First-principles data

## OH-terminated α-cristobalite SiO₂(101) bearing 4.9 single Si–OH groups per square nanometer, C atom (in C10H24N3W; bonded to 3 H and N; one of 2 alike) of the adsorbed product of the step O-H* + W(NtBu)2(NMe2)2 → O-W(NtBu)2(NMe2)* + HNMe2, 0.61 nm⁻² coverage
r²SCAN ΔSCF on r²SCAN+rVV10 geometries results
remark: its lab check passed, but had no case like this; the product may have lower forms
BE(C 1s) relative to E_vac of the surface prior to adsorption (single-line experimental calibration): 291.23 eV